DFT results

Crystal  System  Method  Remark  Result
a free-standing (111) film of 6 cation layers cut from cubic (fluorite, Fm-3m) CeO2  1×2 cell, bare, doped with 1 Hf for Ce per 102 Å² cell, dopants in the outermost cation layer  LDA on r²SCAN+rVV10 geometries  not checked against measurements  solution energy (taking up monoclinic HfO2 and giving off fluorite CeO2) 0.983 eV per Hf; doping-induced change in the vacuum level difference (dopant-side surface minus opposite surface) 0.03 eV
freestanding (110)-oriented rutile TiO<sub>2</sub> (P42/mnm) film 6 cation layers thick  bare 2×1 supercell of 38 Å² with 1 Hf substituting for Ti, dopants in cation layer 2 from the surface  r²SCAN+rVV10  not checked against measurements  solution energy (taking up monoclinic HfO2 and giving off rutile TiO2) 0.547 eV per Hf; doping-induced change in the vacuum level difference (dopant-side surface minus opposite surface) 0.28 eV